WO3 (P21/c), Cu interstitial by G0W0 from r2SCAN + r2SCAN relaxation energies (remark: a lower state may be missing; less sure for a partly filled d or f shell; the host's gap is unsure; a doubtful quasiparticle; not converged with the cell's size; not checked against measurements) => transition level above valence band (+2/+1) 2.83 eV
γ-InSe (R3m), Mo interstitial by r2SCAN+rVV10 with HSE06 band edges (remark: a lower state may be missing; less sure for a partly filled d or f shell) => transition level above valence band (+2/+1) 0.68 eV, transition level below conduction band (+2/+1) 0.47 eV
HfSiO4 (I41/amd), F incorporated on the O sublattice by HSE (remark: the host's gap may be too narrow; this method missed its lab check) => transition level above valence band (+1/-1) 5.49 eV, transition level below conduction band (+1/-1) 1.72 eV
alpha-Al2O3, Pt interstitial, minimum-energy configuration at every charge state by r²SCAN (remark: not checked against measurements) => transition level above valence band (+1/0) 3.16 eV, pressure coefficient of the transition level's height above the valence band (+1/0) 21 meV/GPa, pressure coefficient of the transition level's depth below the conduction band (+1/0) 28 meV/GPa